Calculated properties

compound	system	theory	remark	net Mo growth per cycle (300 °C) [atoms/nm²]	net Mo growth per cycle (400 °C) [atoms/nm²]
deposition of molybdenum on Mo(110) by thermal ALD cycles of MoO2(CH3COCHCOCH3)2/HCHO	doses: 10 Pa for 2 s then 100 Pa for 10 s, with 5 s purges, acac: acetylacetonate	a mean-field microkinetic model on optB88-vdW//rev-vdW-DF2 (worse than guessing on published processes)	this model missed its lab check; the model has no sink for the precursor's carbon, so any that stays limits growth; saturation is unsure, as dense layers rebuild the surface; no growth of Mo, with solid MoO2 favoured; that may be false, as this functional puts deposition too far uphill	0.00	0.00